DFT results

Si0.5Ge0.5(100), with OH on each dimer's Si and H on its Ge, on alternate sides of the row, reacted AlMe2(OiPr) (turned into C5H14AlO2 (with OH from the slab, on Si)), coverage 0.82 per nm² | r2SCAN on r2SCAN+rVV10 geometries (remark: one random arrangement of the alloy; other products may be lower) | shift of the vacuum level by the adsorbate (relative to the adsorbate-free surface) 0.35 eV
alpha-quartz SiO2(0001) bearing 9.7 geminal silanol groups per square nanometer, intact adsorbed iPrOH, adsorbed at a surface density of 0.70 × 10¹⁴ per cm² | r2SCAN on r2SCAN+rVV10 geometries | shift of the vacuum level by the adsorbate (relative to the adsorbate-free surface) -0.21 eV
monoclinic ZrO2(-111) hydroxylated to 4.5 bridged OH groups/nm², intact adsorbed Si2H6, adsorbed at a surface density of 0.75 × 10¹⁴ per cm² | r2SCAN on r2SCAN+rVV10 geometries (remark: a bond of the surface opens) | shift of the vacuum level by the adsorbate (relative to the adsorbate-free surface) 0.55 eV
pristine GaAs(110), intact adsorbed RuO4, adsorbed at a surface density of 0.74 × 10¹⁴ per cm² | r2SCAN on r2SCAN+rVV10 geometries (remark: partly dissociated, with a bond stretched by over 18%; a bond of the surface opens) | shift of the vacuum level by the adsorbate (relative to the adsorbate-free surface) 0.26 eV
bare non-crystalline Al2O3, reacted SiMe3Cl (split into C3H9Si (on O) and Cl (on Al)), adsorbed at a surface density of 0.90 × 10¹⁴ per cm² | r2SCAN on r2SCAN+rVV10 geometries (remark: one small patch, and a learned potential made the glass; other products may be lower) | shift of the vacuum level by the adsorbate (relative to the adsorbate-free surface) -0.30 eV
OH-terminated amorphous HfO2 (6.7 OH nm⁻²), intact adsorbed SOCl2, adsorbed at a surface density of 0.84 × 10¹⁴ per cm² | r2SCAN on r2SCAN+rVV10 geometries (remark: one small patch, and a learned potential made the glass; at best metastable, as a reacted form is lower) | shift of the vacuum level by the adsorbate (relative to the adsorbate-free surface) 0.23 eV
bare Ge(100) in the p(2×2) buckled-dimer reconstruction, intact adsorbed AlMe3, adsorbed at a surface density of 0.78 × 10¹⁴ per cm² | r2SCAN on r2SCAN+rVV10 geometries (remark: at best metastable, as a reacted form is lower) | shift of the vacuum level by the adsorbate (relative to the adsorbate-free surface) -0.37 eV
β-Si3N4(0001) surface with 6.0 NH2 and 6.0 NH groups per nm², adsorbed product of the step N-H* + SiI4 → N-SiI3* + HI, adsorbed at a surface density of 0.67 × 10¹⁴ per cm² | r2SCAN on r2SCAN+rVV10 geometries (remark: the product may have lower forms) | shift of the vacuum level by the adsorbate (relative to the adsorbate-free surface) 0.68 eV
GaN(0001) with three OH and one H2O per four outermost Ga atoms, one on each, reacted MoF6 (turned into F6MoO (with O from the slab, on Ga)), adsorbed at a surface density of 0.95 × 10¹⁴ per cm² | r2SCAN on r2SCAN+rVV10 geometries (remark: the slab has an unscreened polarization field; the surface is metastable, as it has a lower form; other products may be lower) | shift of the vacuum level by the adsorbate (relative to the adsorbate-free surface) 0.89 eV
β-Ga2O3 (010) surface without adsorbates, reacted HfCl4 (split into Cl3Hf (on Ga and O) and Cl (on Ga)), adsorbed at a surface density of 0.73 × 10¹⁴ per cm² | r2SCAN on r2SCAN+rVV10 geometries (remark: the surface is metastable, as it has a lower form; other products may be lower) | shift of the vacuum level by the adsorbate (relative to the adsorbate-free surface) 0.59 eV
pristine Cu2O(111), reacted AlMe2Cl (split into CH3AlCl (on Cu and O) and CH3O (with O from the slab, with no bond to the surface)), adsorbed at a surface density of 0.81 × 10¹⁴ per cm² | r2SCAN on r2SCAN+rVV10 geometries (remark: another termination may be more stable; the surface is metastable, as it has a lower form; other products may be lower) | shift of the vacuum level by the adsorbate (relative to the adsorbate-free surface) -0.54 eV
bare anatase TiO2(101), intact adsorbed SiF4, coverage 0.86 per nm² | r2SCAN on r2SCAN+rVV10 geometries (remark: at best metastable, as a reacted form is lower) | shift of the vacuum level by the adsorbate (relative to the adsorbate-free surface) 0.73 eV